Simulation summary

PBEsol gives a neutral O vacancy (V(O)) (site 3 of 4) in tetragonal Hf3ZrO8 (P-4m2, #115) (48-atom cell, from the pure elements) (remark: doubtful) a formation energy of 6.16 eV.
r2SCAN predicts that a neutral C vacancy (V(C)) (next to 2 Nb and 3 Ta) in hexagonal TaNbC2 (P-6m2, #187) (32-atom cell, from the pure elements) (remark: doubtful) has a formation energy of 1.98 eV.